HSE06 on r2SCAN geometries gives Ge (Fd-3m) with V on 3.12% of the Ge sites (1.4×10²¹ cm⁻³) (periodic array of neutral dopants, at the undoped r2SCAN lattice, no spin-orbit coupling, conduction band edge taken at L) (remark: not checked against measurements) a calculated V d in-gap level position (majority spin, mean) relative to the valence band maximum of 0.97 eV, a calculated bottom edge of the V d level (majority spin) in the gap relative to the VBM of 0.97 eV, a calculated top of the majority-spin V d level in the gap above the valence band edge of 0.97 eV, a filling fraction of the majority-spin V d state in the bandgap of 0.0 % and a share on V of the majority-spin V d level in the gap of 50 %.